Computed values

(CH3)2NNH2/Mo(110) was studied in r2SCAN+rVV10//rev-vdW-DF2 (remark: the same calculation in rev-vdW-DF2 missed its lab check), where its surface binding energy of the adsorbate, Eb (negative if bound) equals -1.97 eV and its E_f [CH4(g)/NH3(g)/H2(g) reference] equals 1.78 eV.
phenol adsorbed on bare TiN(100) (intact molecule, surface coverage 0.86 nm^-2) was studied in r2SCAN+rVV10 (remark: this method missed its lab check), where its adsorption energy, negative when adsorption is favourable equals -1.12 eV.
Within HSE06-D3//r2SCAN+rVV10, BF3 on H-terminated Si(110), all top-layer Si dangling bonds capped by H (intact molecule, surface coverage 0.80 nm^-2) (remark: not checked against measurements) is found to have an adsorption energy, negative when adsorption is favourable of -0.17 eV.
Within RPBE-D3//r2SCAN+rVV10, GaCl3 on F-terminated monoclinic HfO2(-111), 18.3 F per nm² (intact molecule, surface coverage 0.76 nm^-2) (remark: not checked against measurements; counts from the monomer, though the vapour can be largely dimers; the surface is metastable, as it has a lower form; a bond of the surface opens) is found to have an adsorption energy, negative when adsorption is favourable of -0.46 eV.
HfCl4-adsorbed hydroxylated α-Al2O3 (0001) surface, 15.3 bridging OH groups/nm² (intact molecule, surface coverage 0.73 nm^-2) was studied in HSE06-D3//r2SCAN+rVV10 (remark: not checked against measurements), where its adsorption energy, negative when adsorption is favourable equals -2.93 eV.
hydroxylated anatase TiO2(001) (4.7 terminal OH per nm²) with adsorbed N2O (intact molecule, surface coverage 0.78 nm^-2) was studied in RPBE-D3//r2SCAN+rVV10 (remark: not checked against measurements; the real surface's reconstruction is left out), where its adsorption energy, negative when adsorption is favourable equals -0.29 eV.
WOCl2 adsorbed on W(110) was studied in optB88-vdW//rev-vdW-DF2 (remark: the same calculation in rev-vdW-DF2 missed its lab check; some starts fell apart, so it may be short-lived), where its surface binding energy of the adsorbate, Eb (negative if bound) equals -5.11 eV and its formation energy relative to W(s), HCl(g), H2O(g) and H2(g) equals -3.91 eV.
SiCl2* on TiSi2(131) (C54 phase, Si/Ti termination, cell with a < b < c) was studied in rev-vdW-DF2 (remark: this method missed its lab check; some starts fell apart, so it may be short-lived), where its surface binding energy of the adsorbate, Eb (negative if bound) equals -3.43 eV and its E_f [HCl(g)/SiH4(g)/H2(g) reference] equals -3.62 eV.
octafluorocyclobutane adsorbed on α-cristobalite SiO2(101) with 4.9 Si-CH3 per nm² (coverage 0.61 per nm², intact) was studied in rev-vdW-DF2//r2SCAN+rVV10 (remark: not checked against measurements), where its adsorption energy, negative when adsorption is favourable equals -0.25 eV.
Within optB88-vdW//rev-vdW-DF2, adsorbed Si(CH3)3(OC(CF3)(CHC(CF3)(O))) on copper (111) (remark: the same calculation in rev-vdW-DF2 missed its lab check) is found to have a surface binding energy of the adsorbate, Eb (negative if bound) of -1.01 eV and a formation energy w.r.t. CH4(g), SiH4(g), H2O(g), HF(g) and H2(g) of 8.57 eV.
H2S adsorbed on GaN(0001), with NH2 on three in four of the top Ga atoms and NH3 on the rest (coverage 0.95 per nm², intact) was studied in RPA+rSE@PBEsol//r2SCAN+rVV10 (remark: not checked against measurements; the slab has an unscreened polarization field), where its adsorption energy, negative when adsorption is favourable equals -0.22 eV.
N2O adsorbed on the hydroxylated (0001) surface of wurtzite ZnO with 5.6 bridging OH per nm² (intact molecule, surface coverage 0.92 nm^-2) was studied in HSE06-D3//r2SCAN+rVV10 (remark: not checked against measurements; the slab has an unscreened polarization field), where its adsorption energy, negative when adsorption is favourable equals -0.27 eV.
Within optB88-vdW//rev-vdW-DF2, MoOCl4 on Si-terminated hexagonal MoSi2(10-11) (remark: the same calculation in rev-vdW-DF2 missed its lab check) is found to have a surface binding energy of the adsorbate, Eb (negative if bound) of -3.27 eV and a formation energy relative to Mo(s), HCl(g), H2O(g) and H2(g) of -4.42 eV.
Ru(C6H6)(chd) adsorbed on Ru(10-11) (chd: 1,3-cyclohexadiene) was studied in optB88-vdW//rev-vdW-DF2 (remark: the same calculation in rev-vdW-DF2 missed its lab check), where its surface binding energy of the adsorbate, Eb (negative if bound) equals -1.88 eV and its formation energy referenced to solid Ru and gas-phase CH4 and H2 equals 11.85 eV.
In(acac)3 adsorbed on hydroxylated β-Ga2O3(010), with 5.8 terminal OH and 5.8 bridging OH per nm² (intact molecule, surface coverage 0.49 nm^-2) was studied in RPBE-D3//r2SCAN+rVV10 (remark: not checked against measurements; partly dissociated, with a bond stretched by over 18%), where its adsorption energy, negative when adsorption is favourable equals -1.25 eV.
SiMe3Cl adsorbed on β-Si3N4(0001) with 6.0 F and 6.0 NH per nm² (intact molecule, surface coverage 0.67 nm^-2) was studied in rev-vdW-DF2//r2SCAN+rVV10 (remark: not checked against measurements), where its adsorption energy, negative when adsorption is favourable equals -0.39 eV.
Within rev-vdW-DF2, Si(CH3)3(N(C(CH3)(NCH(CH3)2))(CH(CH3)2)) adsorbed on Co(0001) (remark: this method missed its lab check) is found to have a surface binding energy of the adsorbate, Eb (negative if bound) of -0.95 eV and a formation energy (gas-phase reference states: CH4, NH3, SiH4, H2) of 6.31 eV.
Within rev-vdW-DF2, CH3CCH adsorbed on Si-terminated CoSi2(111) (remark: this method missed its lab check) is found to have a surface binding energy of the adsorbate, Eb (negative if bound) of -2.36 eV and a formation energy relative to CH4(g) and H2(g) of 2.47 eV.
Within rev-vdW-DF2, H2O adsorbed on Ni-terminated δ-Ni2Si(100) (axes b < a < c) (remark: this method missed its lab check) is found to have a surface binding energy of the adsorbate, Eb (negative if bound) of -0.66 eV.
IrF3/Ir(211) was studied in optB88-vdW//rev-vdW-DF2 (remark: the same calculation in rev-vdW-DF2 missed its lab check; some starts fell apart, so it may be short-lived), where its surface binding energy of the adsorbate, Eb (negative if bound) equals -4.50 eV and its formation energy referenced to solid Ir and gas-phase HF and H2 equals 0.72 eV.
CH3NC(CH3)NCH2 adsorbed on Ni(111) was studied in RPBE//rev-vdW-DF2 (remark: the same calculation in rev-vdW-DF2 missed its lab check), where its surface binding energy of the adsorbate, Eb (negative if bound) equals -1.01 eV and its E_f [CH4(g)/NH3(g)/H2(g) reference] equals 5.77 eV.
Within rev-vdW-DF2//r2SCAN+rVV10, ZnEt2 adsorbed on Si0.5Ge0.5(100)-(2×1), with one H on each dimer atom (coverage 0.82 per nm², intact) (remark: not checked against measurements; one random arrangement of the alloy; at best metastable, as a reacted form is lower in r2SCAN+rVV10) is found to have an adsorption energy, negative when adsorption is favourable of -0.46 eV.
HfCl4/(2×2)-O/Pt(111) with a quarter monolayer of fcc-site O (intact molecule, surface coverage 0.94 nm^-2) was studied in rev-vdW-DF2 (remark: not checked against measurements; a bond of the surface opens), where its adsorption energy, negative when adsorption is favourable equals -1.69 eV.
Si/Ti-terminated Ti5Si3(0001) with adsorbed cyclo-CH2CH2CH2CHCH was studied in RPBE//rev-vdW-DF2 (remark: the same calculation in rev-vdW-DF2 missed its lab check; its magnetic state may differ from rev-vdW-DF2's; the program warned about an electronic state), where its surface binding energy of the adsorbate, Eb (negative if bound) equals -0.69 eV and its formation energy relative to CH4(g) and H2(g) equals 4.68 eV.